Simulation summary

| crystal | space group | case | theory | remark | result |
|---|---|---|---|---|---|
| GeCuPF | P4/mmm | - | PBEsol | - | density of states within about 0.2 eV of the Fermi level 0.157 states/eV per atom; mean Fermi velocity 11.26 10⁵ m/s |
| MoTe2 (molybdenum ditelluride) | - | free-standing 2D crystal, +4.8% uniaxial strain along a shortest lattice vector | PBEsol | - | mean distance to the nearest neighbour 2.689 Å; height between the outermost atoms 3.555 Å; shortest distance from Mo to its first shell of neighbours 2.689 Å; longest distance from Mo to its first shell of neighbours 2.724 Å; transverse strain in the plane -1.194 % |
| ordered ReS0.5Se1.5 | P3m1, No. 156 | - | r2SCAN+rVV10 | - | density of states within about 0.2 eV of the Fermi level 0.703 states/eV per atom |
| In2BSb3 | P-3m1 | -1% biaxial strain in the (11-20) plane | PBEsol | doubtful | energy relative to the unstrained cell 1.389 meV/atom |
| Na6AsPS4Se4 | P1 | +0.5% biaxial strain in the (001) plane | PBEsol | - | hole mass (harmonic mean over directions) 0.857 m_e; energy relative to the unstrained cell -0.004 meV/atom; mean in-plane stress, positive in tension 0.194 GPa |
| CdHgSTe | R3m, No. 160 | -3% biaxial strain in the (0001) plane | PBE | - | energy relative to the unstrained cell 12.72 meV/atom; mean in-plane stress, positive in tension -2.225 GPa |
| ordered Ge2.5Si0.5N4 | Pm, No. 6 | +2.25% uniaxial strain along [010], other dimensions held | PET-OMAD-S (machine-learned potential) | - | energy relative to the unstrained cell 7.556 meV/atom; uniaxial stress, positive in tension 8.793 GPa |
| lacunar spinel Mo4AlS8 | F-43m, No. 216 | - | AM05 | doubtful: the smearing may have much effect on the result | largest spin moment on one atom 0.001 μB |
| BaCaTi2O6 | Imm2, No. 44 | +2% biaxial strain in the (001) plane, other dimensions held | PBEsol | - | mean distance to the nearest neighbour 2.020 Å; shortest distance from O to its first shell of neighbours 1.857 Å; longest distance from O to its first shell of neighbours 2.017 Å |
| LaTi2SbO6 | Cm, No. 8 | at 4 GPa | PBE | - | density of states within about 0.2 eV of the Fermi level 0.133 states/eV per atom |
| cubic SrNbO3 | - | -1.5% uniaxial strain along [110], other dimensions held | PBE | - | energy relative to the unstrained cell 2.554 meV/atom; uniaxial stress, positive in tension -4.199 GPa |
| cubic LAO | Pm-3m, No. 221 | - | PBE+D3 | doubtful | hole mass (harmonic mean over directions) 0.903 m_e |
| CdPTe3 | C2/m | - | PET-OMAD-S+D3(BJ) (machine-learned potential) | - | lowest optical phonon at the zone centre (negative if imaginary) -33.74 cm⁻¹ |
| AlGa2SbAs2 | P3m1, No. 156 | +2% biaxial strain in the (10-10) plane | PET-MAD-S 1.6 (machine-learned potential) | - | volume 25.5 Å³ per atom |
| Ag3Al | I4/mmm, No. 139 | on the lattice of Hg3Al | PBE | - | density of states within about 0.2 eV of the Fermi level 0.318 states/eV per atom; mean Fermi velocity 8.425 10⁵ m/s |
| Ruddlesden–Popper Na2La2Ti3O10 | - | +1.5% biaxial strain in the (001) plane | PBEsol | - | mean electron mass 0.61 electron masses |